Simulation summary

m-ZrO2, Ti-for-Zr substitution, M_tot = 2 μ_B at q = +2, M_tot = 1 μ_B at q = +1
functional: DFT-HSE06
remark: the same atoms are lower as another defect; the host also self-traps holes; from an extrapolated curve; such barriers missed their lab check, and real ones can be far lower
classical barrier to hole trapping by the defect in charge state +1, from configuration-coordinate curves: 0.19 eV
nonradiative hole capture barrier in the Marcus approximation, charge state +1 before capture: 0.21 eV